DFT results

At the r2SCAN level, an As dangling bond (backed by three Ga) with added H near the interface of HfO2 on GaAs(110) (1.1 Å into the GaAs from interface 2, the lower (110) face of GaAs against HfO2) (remark: one site in one model; a lower structure may be missing; not checked against measurements) shows a H passivation (binding) energy vs. interstitial H at 6.4 Å depth in GaAs, EF − E_VBM = 0 in GaAs, positive if bound of 1.59 eV, a ΔEb (positive if bound) with respect to H_i 6.4 Å deep in the GaAs, EF at midgap(GaAs) of 1.59 eV and a H binding energy, interstitial reference 6.4 Å into the GaAs (positive = bound), n-type limit with EF at the GaAs CBM of 0.96 eV.